First-principles data

When AgCuIn2S4 [I-4] is calculated with r2SCAN meta-GGA, the average electron effective mass is 0.11 m₀.